Calculated properties

S2Sc4Si (C2/m) / r²SCAN / shear modulus 48 GPa / Young's modulus 119 GPa
O8Sn3Zn2 (P4_332) / r²SCAN / shear modulus 52 GPa / Young's modulus 136 GPa
ordered Hf0.875Ti0.125O2 (P1) / r²SCAN / shear modulus 102 GPa / Young's modulus 252 GPa
KNdO8S2 (P-1) / r2SCAN+rVV10 / shear modulus 30 GPa / Young's modulus 77 GPa
Nb3Se4 (P6_3/m) / r²SCAN / shear modulus 45 GPa / Young's modulus 113 GPa
MgOsO4 (Cmmm) / r²SCAN / shear modulus 86 GPa / Young's modulus 221 GPa
BiLuTe3 (R3m) / r2SCAN+rVV10 / shear modulus 20 GPa / Young's modulus 50 GPa
Al2C (P6_3/mmc) / r²SCAN / shear modulus 102 GPa / Young's modulus 243 GPa
Y2B4C (Pbam) / r²SCAN / shear modulus 122 GPa / Young's modulus 293 GPa
Al4O7Sr (Pnma) / r²SCAN / shear modulus 36 GPa / Young's modulus 80 GPa
GeInO2 (R3m) / r²SCAN / shear modulus 26 GPa / Young's modulus 65 GPa
Al2Mg2Te5 (P-3m1) / r2SCAN+rVV10 / shear modulus 18 GPa / Young's modulus 45 GPa
Co4Ga3V (I4/mmm) / r²SCAN / shear modulus 90 GPa / Young's modulus 234 GPa
AlN8Ta7 (Fm-3m) / r²SCAN / shear modulus 129 GPa / Young's modulus 343 GPa
Cr(BF4)F (C2/c) / r2SCAN+U / shear modulus 7 GPa / Young's modulus 17 GPa
Ca3N (P-3m1) / r2SCAN+rVV10 / shear modulus 18 GPa / Young's modulus 45 GPa